Zn$_{3}$Cd$_{3}$MgSe$_{7}$ in No. 160 by DFT-PBEsol (remark: without LO-TO splitting) → highest optical phonon frequency at Γ 314 cm⁻¹
GaInFeMn in No. 47, -3% biaxial strain parallel to (010), zero out-of-plane strain by PBEsol+DMFT → maximum dynamically screened moment of a d shell in the paramagnetic state 3.083 μB, max. d-shell μ$_{inst}$ 3.336 μB
Al$_{2}$CuCo in No. 123 by DFT (LDA) → average DOS within approximately ±0.2 eV of the Fermi level 0.526 states/eV per atom, mean Fermi speed 4.496 10⁵ m/s, largest local magnetic moment (spin contribution) 0.000 μB
W$_{3}$V$_{2}$N$_{5}$ in No. 187 by DFT (LDA) (remark: doubtful: it includes the strain energy of another functional's geometry) → ΔH$_{f}$ -1.3 eV atom⁻¹
Sc2BiSbO8 in Cmmm by DFT-PBEsol → elastic-constant Debye temperature T$_{D}$ 525.1 K
BiNbLu$_{2}$O$_{8}$ in No. 5 by DFT-r2SCAN → ΔH$_{f}$ -2.8 eV atom⁻¹
ordered Sc$_{0.5}$Al$_{0.5}$N in No. 123, external pressure of 6 GPa by DFT-HSE06 → (V − V$_{0}$)/V$_{0}$ -2.396 %
wurtzite magnesium selenide in No. 186, under uniaxial strain of +1.5% in the [1$\bar{1}$00] direction by r2SCAN+D3(BJ) → computed E$_{g}$^dir 3.324 eV; vs measured: unstrained MgSe (zinc blende, F-43m): band gap 4.05 eV (300 K)
WTa$_{3}$ in No. 123 by DFT-PBEsol (remark: without LO-TO splitting) → highest optical phonon frequency at Γ 189 cm⁻¹
Zn$_{4}$Ag$_{2}$Rh in No. 139 by DFT-r2SCAN → phonon-limited in-plane resistivity ρ$_{ab}$ at 300 K 32.47 μΩ cm, phonon-limited electrical resistivity ρ$_{c}$ at 300 K 12.36 μΩ cm, λ$_{ep}$ 0.367, electron mean free path at 300 K 9.834 nm
Li$_{2}$PtCa in No. 123 by DFT-PBEsol → ΔH$_{f}$ -0.3 eV atom⁻¹
Al$_{2}$NiAg$_{3}$La$_{2}$ in No. 156 by DFT-PBEsol → mean atomic volume 21 A^3/atom
Al$_{2}$CuSe$_{3}$Cl in No. 8 by DFT-PBEsol → computed band-gap energy 1.2 eV
HgAgCuI$_{4}$ in No. 82 by DFT-r2SCAN → mean atomic volume 36 A^3/atom
Ti$_{5}$Mg in No. 187, external pressure of 5 GPa by optB88-vdW → mean atomic volume 17 A^3/atom
Cd$_{2}$Cu$_{2}$KCsS$_{4}$ in No. 35 by LDA+U (remark: doubtful: the cell and its end members may not have kept one structure) → mixing enthalpy with respect to Cmme CsCuCdS$_{2}$ and Cmme KCuCdS$_{2}$ 7.196 meV/atom